Computed values

* MoSiTa (P-62m): PBEsol electronic DOS in a window of about ±0.2 eV centered on the Fermi energy 0.354 states/eV per atom, G_VRH 129.4 GPa, VRH-averaged elastic modulus E 330.2 GPa, elastic modulus C11 413.2 GPa, elastic modulus C12 165.5 GPa, elastic modulus C13 173.0 GPa